Simulation summary

[LDA] RhB (P63/mmc): mean density of states in a window of roughly ±0.2 eV centred on E_F = 0.131 states/eV per atom
[r2SCAN] CdB2Te4 (I422): mean density of states in a window of roughly ±0.2 eV centred on E_F = 0.114 states/eV per atom
[r2SCAN-L] In2Pt5Sc (I4/mmm), +1.5% biaxial (001) strain at constant perpendicular cell length: mean density of states in a window of roughly ±0.2 eV centred on E_F = 0.270 states/eV per atom
[r2SCAN] Sn2Ga2Y2N (I4/mmm): mean density of states in a window of roughly ±0.2 eV centred on E_F = 0.311 states/eV per atom